At the PBE level, rock-salt boron phosphide (remark: doubtful: it includes the strain energy of another functional's geometry) shows a total energy per atom referenced to the wurtzite (B4) structure of 1054 meV atom⁻¹.
At the PET-OMat-S (machine-learned potential) level, hexagonal boron nitride (initial symmetry P63/mmc) (remark: doubtful: it includes the strain energy of another functional's geometry) shows a total energy per atom referenced to the wurtzite (B4) structure of -61.92 meV atom⁻¹.
At the PBEsol level, AlN (aluminum nitride) (space group P63/mmc) (initial symmetry P63/mmc) shows a total energy per atom referenced to the wurtzite (B4) structure of 674.5 meV atom⁻¹.
At the PBE level, InN (indium nitride) (space group P63/mmc) shows a total energy per atom referenced to the wurtzite (B4) structure of 384.5 meV atom⁻¹.
According to PBEsol, zinc-blende GaN (space group F-43m) (remark: doubtful: it includes the strain energy of another functional's geometry) has a total energy per atom referenced to the wurtzite (B4) structure of 6.03 meV atom⁻¹.
At the LDA level, rock-salt zinc oxide shows a total energy per atom referenced to the wurtzite (B4) structure of 113.0 meV atom⁻¹.
At the PBEsol+D3(BJ) level, CdS (cadmium sulfide) (space group P63/mmc) (remark: doubtful: it includes the strain energy of another functional's geometry) shows a total energy per atom referenced to the wurtzite (B4) structure of 34.48 meV atom⁻¹.
According to Stillinger-Weber (force field), zinc-blende ZnS (space group F-43m) has a total energy per atom referenced to the wurtzite (B4) structure of 0.00 meV atom⁻¹.
According to PW91, WC-type NbN (space group P-6m2) (remark: doubtful: it includes the strain energy of another functional's geometry) has a total energy per atom referenced to the wurtzite (B4) structure of -374.2 meV atom⁻¹.
According to EDIP (force field), SiC (space group P3m1) has a total energy per atom referenced to the wurtzite (B4) structure of 0.00 meV atom⁻¹.